Calculated properties

crystal; symmetry; system; functional; work of adhesion to Al(111) by r2SCAN [J/m²]; wetting ratio with Al(111) by r2SCAN; energy of the interface with Al(111) by r2SCAN [J/m²]
hexagonal SrHf3N4; P63/mmc; partner: Al(111); r²SCAN; 1.21; 0.64; 0.83